| formula | system | theory | remark | reacting Hf-N distance at the transition state [Å] | reacting N-Ru distance at the transition state [Å] |
|---|---|---|---|---|---|
| Ru(0001) (clean surface) | reaction HfCp(NMe2)3 → Hf(C5H5)(NMe2)2* + NMe2* (HfCp(NMe2)3 = (cyclopentadienyl)tris(dimethylamido)hafnium) at a full inhibitor layer of acetylacetone (enol) (bound by Hacac → C5H7O2* + ½ H2; 2.5 per nm²), supercell area of 1.57 nm² | r2SCAN+rVV10 | an unconfirmed saddle; the inhibitors move aside, over an unknown barrier | 3.06 | 2.18 |